Calculated properties

| formula | method | r(N···C) of the scissile bond in the transition structure [Å] | absolute value of the transition-state imaginary frequency, frozen slab [1/cm] | Bader charge on the adsorbate in the transition state (net) [e] | zero-point energy correction to the forward activation energy [eV] |
|---|---|---|---|---|---|
| elementary step CH$_3$N(CH$_2$)CH$_2$* → CH$_3$NCH$_2$* + CH$_2$* over Al/Cu-terminated CuAl$_2$(101) (θ phase) | rev-vdW-DF2 | 2.17 | 390 | -1.78 | -0.13 |